First-principles data

OI-HfO2, Nb-for-Hf substitution
functional: HSE06
photoluminescence linewidth at 300 K for recombination of a valence-band hole with the defect in charge state 0: 0.65 eV

AlTlGeS3 in P21/m, Ge on the Al site
functional: r2SCAN with HSE06 band edges
remark: further charges may be stable
FWHM at 300 K of the luminescence from electron capture by a centre of charge +1: 0.36 eV

Mg2CdSe3 in Cc, Co on Mg's site, site 4a at 0 0.08 0
functional: r2SCAN+rVV10 with HSE06 band edges
FWHM at 300 K of the luminescence from electron capture by a centre of charge +1: 0.29 eV

1T-HfS2 in P-3m1, Ta on Hf's site
functional: r2SCAN+rVV10 with HSE06 band edges
remark: further charges may be stable
photoluminescence linewidth at 300 K for recombination of a valence-band hole with the defect in charge state 0: 0.30 eV